NH3 adsorbed on bare Ag(111) (coverage 0.87 per nm², intact) was studied in vdW-DF2, where its minimum N-Ag distance between adsorbate N and surface Ag equals 2.53 angstrom.